First-principles data

| Formula | Symmetry | System | Theory | Remark | Result |
|---|---|---|---|---|---|
| TiSi2 | Cmcm, no. 63 | complex of carbon in an interstitial position and a titanium vacancy | RPBE | not checked against measurements; only metastable, as the same atoms are lower as a pair | formation energy relative to the most stable C site in the extreme Ti-rich limit, where a native defect has zero formation energy 2.59 eV; formation energy relative to the most stable C site in the extreme Si-rich limit, where a native defect has zero formation energy 0.08 eV; formation energy above that of the most favorable C site, for chemical potentials at the middle of their allowed range 0.95 eV |
| gas-phase abstraction MoH2(EtCp)2 + H → MoH2(cyclo[C(CH2CH2)CHCHCHCH])(EtCp) + H2 | - | - | ωB97M-V//ωB97X-D3(BJ) | this method missed its lab check on transition metals' reaction enthalpies | enthalpy change from reactants to products at 298 K -6.5 kJ/mol; Gibbs free energy of reaction at 100 °C and 1 bar -15.6 kJ/mol; Gibbs free energy of reaction at 200 °C and 1 bar -18.4 kJ/mol; Gibbs free energy of reaction at 300 °C and 1 bar -21.3 kJ/mol; Gibbs free energy of reaction at 400 °C and 1 bar -24.4 kJ/mol |